Computed values

r2SCAN+rVV10 predicts that Sm10Sb3Te3 (P-62m) has a share of the equilibrium shape on {0001} of 4.8 %.